First-principles data

When SrSnSe3 (space group Pnma) (at 600 K) is calculated with r²SCAN+rVV10, the lattice component of thermal conductivity (κ_l) is 0.94 W/(m K), the lattice thermal conductivity κ_pure of isotopically pure material is 0.95 W/(m K), the phonon thermal conductivity for a grain size of 100 nm is 0.86 W/(m K), the lattice thermal diffusivity α_L is 0.59 mm²/s, the heat capacity at constant volume (C_v) is 1.59 MJ/(m³ K) and the heat-capacity-weighted relative anharmonic linewidth (% of phonon frequency) is 4.7. We ran HSE06 with spin–orbit coupling on hole-type charge carriers in monoclinic ScSbSe₃ (space group No. 11) and found that its Seebeck coefficient S at T = 300 K and doping concentration 1e+18 cm⁻³ is 430 μV/K, its Seebeck coefficient S at T = 300 K and doping concentration 1e+19 cm⁻³ is 236 μV/K, its Seebeck coefficient S at T = 300 K and doping concentration 1e+20 cm⁻³ is 76 μV/K and its Seebeck coefficient S at T = 300 K and doping concentration 1e+21 cm⁻³ is 19 μV/K. We ran r2SCAN on orthorhombic BiMg₂O₂(PO₄) (space group No. 62) (T = 600 K) and found that its median free path of the heat carriers is 8.4 nm, its median group velocity v_g of the heat carriers is 2.5 km/s and its median phonon scattering time for heat-carrying modes is 4.1 ps. We ran r2SCAN on tetragonal HfSnO₄ (space group No. 119) and found that its longitudinal e_max is 0.06 C/m2, its longitudinal d_max is 0.3 pC/N, its highest piezoelectric d constant for shear deformation is 2.1 pC/N, its magnitude of the hydrostatic piezoelectric coefficient d_h is 0.0 pC/N, its largest longitudinal open-circuit electric field per unit uniaxial stress is 3.4 mV m/N and its maximum thickness-mode electromechanical coupling coefficient k_t² is 0.0 %. We ran r²SCAN+rVV10 on hexagonal Cs₃As (space group No. 185) and found that its calculated energy gap of the non-polar reference is 0.26 eV. When the N 1s core level of ZnC4N6 (space group Pnma) is calculated with HSE06, the binding energy below the valence band edge is 396.31 eV. When electrons in the conduction band of monoclinic Y₄Te₃Se₄ (space group No. 12) is calculated with HSE06 with spin–orbit coupling, the Seebeck coefficient S at T = 300 K and doping concentration 1e+18 cm⁻³ is -568 μV/K, the Seebeck coefficient S at T = 300 K and doping concentration 1e+19 cm⁻³ is -375 μV/K, the Seebeck coefficient S at T = 300 K and doping concentration 1e+20 cm⁻³ is -210 μV/K and the Seebeck coefficient S at T = 300 K and doping concentration 1e+21 cm⁻³ is -76 μV/K. We ran HSE06 with spin–orbit coupling on orthorhombic BaAg₂SnS₄ (space group No. 23) and found that its number density of carriers of each sign without doping at 900 K is 4.7e+15 cm⁻³.